Calculated properties

α-Al2O3 in No. 167, complex of Zn substituting for Al and C substituting for Al, charge +3, spin 3/2, about C3 symmetry, nucleus: Al with 6 O at 1.84 to 2.00 Å, 1.86 Å from the atom with the most spin, mean of 3 alike by r2SCAN on HSE06 geometries (remark: a state with opposed spins is lower; the ground state is unsure; the isotropic part lacks core polarization) → isotropic ²⁷Al hyperfine coupling a -6.63 MHz, axial ²⁷Al hyperfine coupling b (A∥ = a + 2b) 0.35 MHz
wurtzite AlN in P63mc, Hf on Al's site next to Zr on Al's site, charge 0, spin 1, about Cs symmetry, nucleus: Al with 4 N at 1.87 to 1.92 Å, 4.67 Å from the atom with the most spin by DD-PBE0 on HSE06 geometries (remark: the ground state is unsure; the isotropic part lacks core polarization) → isotropic ²⁷Al hyperfine coupling a 8.85 MHz, axial ²⁷Al hyperfine coupling b (A∥ = a + 2b) 0.47 MHz